First-principles data

gas-phase dissociation Mo(CO)2(CNMe)⁺ → Mo(CO)(CNMe) + CO⁺, CNMe: methyl isocyanide / ωB97M-V//ωB97X-D3(BJ) (remark: not checked against measurements; unsure, as CCSD(T) disagrees; a ground state's spin is unsure) / ΔE of dissociation at 0 K: 9.98 eV
the gas-phase dissociative electron attachment e⁻ + InH2(NEt2) → InH(NEt2)⁻ + H / r2SCAN-D4//ωB97X-D3(BJ) (remark: not checked against measurements) / thermochemical reaction threshold ΔE(0 K): 1.31 eV